DFT results

Calculations on VSb$_4$O$_{12}$ in P1, No. 1 with r2SCAN+U yield a logarithmic derivative of the magnetic moment with respect to volume of 0.38 and a bulk modulus of 120 GPa.
With DFT (r2SCAN), we obtain for CrP$_2$F in Cmcm, No. 63 a number of 3d electrons per chromium atom in filled states of 4.6, a chromium 3d band centre (filled states only, Fermi level at zero) of -2.46 eV, a number of 3p electrons per phosphorus atom in filled states of 3.2, a phosphorus 3p band centre (filled states only, Fermi level at zero) of -4.84 eV, a number of 2p electrons per fluorine atom in filled states of 5.7 and a fluorine 2p band centre (filled states only, Fermi level at zero) of -7.62 eV.
With r2SCAN+rVV10, we obtain for ZrS$_2$Cl$_2$ in C2/m, No. 12 an in-plane conduction-band effective mass of 4.7 m₀, a conduction-band density-of-states effective mass of 7.1 m₀, an electron effective density of states (Nc) at 300 K of 4.7e+20 per cm³, a ΔE to next CB of 0.61 eV, a valence-band hole effective mass of 2.3 m₀ and an in-plane hole effective mass of 4.2 m₀.
Calculations on Ti3Mo2Au in P4/mmm with DFT (r2SCAN) yield an average interband contribution to Im(ε) in the 800–2500 nm range of 54.
Calculations on C10H9BrO2 in P-1 with r2SCAN+rVV10 yield a number of 4p electrons per bromine atom in filled states of 5.0 and a centroid of the occupied Br 4p PDOS (E$_{VBM}$ = 0) of -2.64 eV.
With DFT (r2SCAN), we obtain for Ba$_3$MgIr$_2$O$_9$ (barium magnesium iridium oxide) in P$\bar{3}$m1, No. 164 a B$_0$ of 150 GPa.
Calculations on K2ScTe3O12 in R-3m with hybrid DFT (HSE06) yield a calculated VBM–CBM gap of 0.00 eV.
Calculations on Nd4Cu2O7 in C2/m with hybrid DFT (HSE06) (remark: 4f levels left out) yield a calculated VBM–CBM gap of 3.21 eV.
Calculations on Rb$_2$KRuO$_4$ (rubidium potassium ruthenium oxide) in C2, No. 5 with DFT (r2SCAN) yield a calculated VBM–CBM gap of 0.82 eV.
With DFT (r2SCAN), we obtain for the V-Rh-Pt compound V$_4$Rh$_4$Pt$_5$ in I4/m, No. 87 a mean atomic volume of 14.2 Å^3/atom.
With DFT (r2SCAN), we obtain for CeSmN$_2$ (cerium samarium nitride) in R$\bar{3}$m, No. 166 a ρλ along the worst axis of 38.0 ×10⁻¹⁶ Ω m².
With r2SCAN+rVV10, we obtain for Rb2UPuSe4 in P2/m an absolute value of the spin moment μ$_S$ at the U site (SOC included) of 2.44 Bohr magnetons, an absolute value of the spin moment μ$_S$ at the Pu site (SOC included) of 4.79 Bohr magnetons and a net spin moment with SOC of 7.75 μB per formula unit.